Computed values

Within r2SCAN, KLi2Pd2 (P4/nmm) is found to have a volumetric mass density of 3.80 g/cm3, an energy above the convex hull of competing phases of 88 meV/atom, a cohesive energy E_c of 2.68 eV/atom and an electronic density of states at the Fermi level N(E_F) of 0.30 per eV per atom.
LaRhAs (I41md) was studied in r2SCAN, where its formation energy from the elements equals -1.28 eV/atom.
Within r2SCAN, Mg2IrSn2 (I41/amd) is found to have a mean atomic volume of 20.9 Å^3/atom.
Within HSE06+D3, Na9H4F5 (C2/m) is found to have a formation energy from the elements of -1.76 eV/atom.
Hf3Zr3CoTe2 (P-62m) was studied in r²SCAN+rVV10, where its net magnetization equals 0.00 μB per atom.
Sc2CBr2 (P-3m1) was studied in derived from a calculation of effective masses (r²SCAN on HSE06+D3's structure, without spin-orbit coupling), where its r2SCAN limited electron DOS effective mass equals 1.71 mₑ.
ScP2O6F (I-42d) was studied in r2SCAN, where its mean atomic volume equals 13.5 Å^3/atom.
Li2LaSe2I (P-3m1) was studied in PBEsol, at 300 K with vibrations, where its mean atomic volume at T = 300 K from the PBEsol functional with lattice vibrations equals 26.08 Å^3/atom.
SrMg2Pd2 (I4/mmm) was studied in r2SCAN, where its mean atomic volume equals 22.1 Å^3/atom.
IrB (P-6m2) was studied in r2SCAN, where its spectrally averaged (700–1350 nm) volume-normalised absorption of a small nanosphere in water equals 5.0 μm² per μm³ and its spectrally averaged (400–700 nm) volume-normalised absorption of a small nanosphere in water equals 11.5 μm² per μm³.
As measured, Na2Ca(CO3)2 (nyerereite, Cmc21) has a refractive index of 1.5345 (single crystal, at 589 nm, greatest principal value, natural, K-bearing). Within PBEsol, of the electrons alone, Na2Ca(CO3)2 (P1) is found to have an index of refraction (n) of 1.592 and a birefringence of 0.171.
Within PBEsol with the coupling to phonons, CuTiS2 (R3m) is found to have a linear specific heat coefficient of 7.86 mJ/(mol K²).
Within HSE06, Nd8Ti8O19Se9 (Pm) (remark: 4f levels left out) is found to have a theoretical bandgap of 1.40 eV.
Within anisotropic Eliashberg theory in r²SCAN, Pt4Zn5Ge3 (P-42m) is found to have an anisotropic Eliashberg T_c (r2SCAN) of 3.5 K.
Within r2SCAN, CsBi3O5 (R3m) is found to have a formation energy from the elements of -1.03 eV/atom.
Ba3Nb6Si4O26 (P-62m) was studied in r2SCAN, where its net magnetization equals 0.00 μB per atom.